DFT results

Q: What does r2SCAN give for boron nitride in P63mc, #186 (WZ, [2-1-10] tension, other σij = 0) (remark: past the first instability in r2SCAN)?
A: The ε_trans (⊥ load, ⊥ [0001]) at ε_axial = +17.5% is -2.1 %, the ε_trans (⊥ load, ⊥ [0001]) at ε_axial = +20% is -2.3 %, the ε_trans (⊥ load, ⊥ [0001]) at ε_axial = +22.5% is -2.5 %, the ε_trans (⊥ load, ⊥ [0001]) at ε_axial = +25% is -2.7 % and the ε_trans (⊥ load, ⊥ [0001]) at ε_axial = +27.5% is -2.9 %.

Task: estimate the r2SCAN result for scandium trialuminide in Pm-3m, #221 (L12, [100] uniaxial compression, all other stresses zero).
Answer: transverse strain ε⊥ orthogonal to [010] and the load under an applied compressive strain of 0.8% 0.1 %, transverse strain ε⊥ orthogonal to [010] and the load under an applied compressive strain of 2% 0.4 %, transverse strain ε⊥ orthogonal to [010] and the load under an applied compressive strain of 4% 0.8 %, transverse strain ε⊥ orthogonal to [010] and the load under an applied compressive strain of 6% 1.3 %, transverse strain ε⊥ orthogonal to [010] and the load under an applied compressive strain of 8% 2.0 % and transverse strain ε⊥ orthogonal to [010] and the load under an applied compressive strain of 10% 2.8 %